Simulation summary

a-SiO<sub>2</sub> with an OH site density of 4.1 sites/nm², Mo(CO)6 adsorbed on a full inhibitor layer of bis(dimethylamino)dimethylsilane (bound by SiMe2(NMe2)2 + H* → SiC4H12N* + C2H7N; 2.1 per nm²), 1.45 nm² cell, gas at 10 Pa by transition-state theory on HSE06-D3(BJ)//r2SCAN+rVV10 (remark: not checked against measurements; one patch of a glass that a learned potential made; the slab has a lower form; with estimated vibrations) -> log10 of the equilibrium fractional coverage by the intact molecule, ignoring reactions (250 °C) -7.6
amorphous Si<sub>3</sub>N<sub>4</sub> surface with 4.3 NH<sub>2</sub> nm⁻² and 4.3 NH nm⁻², trihydrido(trimethylamine)aluminium adsorbed, 1.16 nm² cell, gas at 10 Pa by transition-state theory on HSE06-D3(BJ)//r2SCAN+rVV10 (remark: not checked against measurements; one patch of a glass that a learned potential made; the slab has a lower form) -> log10 of the equilibrium fractional coverage by the intact molecule, ignoring reactions (250 °C) -2.6